Computed values

At the rVV10 level, monoclinic Sn4Al2Cu3Ag6 (C2/m, No. 12) shows a computed band gap of 0.00 eV. According to AM05, the neutral Cu_Te defect (6-fold site) in orthorhombic CuLaCaTe3 (Cmcm, No. 63) (36-atom supercell, elemental reference states) (remark: doubtful: it includes the strain energy of another functional's geometry) has a defect formation energy of 4.16 eV. According to WC, a (001) surface slab of Cr2W (thickness ≈ 13 Å) (remark: doubtful) has a work function of 3.12 eV. At the PBEsol level, the (100) tetragonal ZnMgSrGe2 surface (I-4m2, No. 119) (10.9-Å-thick slab) shows a density of states within about 0.2 eV of the Fermi level of 0.410 states/eV per atom. According to r²SCAN, tetragonal AlAgCoTi (P4mm, No. 99) has a density of states within about 0.2 eV of the Fermi level of 0.868 states/eV per atom and a mean Fermi velocity of 2.501 10⁵ m/s. At the HSE06 level, the (100) surface of ScNbO4 (C2/m) (12.3 Å film) shows an electron affinity of 3.95 eV. According to PBEsol, tetragonal PtIrGe4 (I4_1/amd, No. 141) (remark: without LO-TO splitting) has a top optical phonon of 227 cm⁻¹. At the vdW-DF-cx level, the neutral Se_Te defect (site 2 of 3) in monoclinic Zn6S2SeTe3 (Cm, No. 8) (36-atom supercell, elemental reference states) (remark: doubtful: it includes the strain energy of another functional's geometry) shows a defect formation energy of -0.76 eV.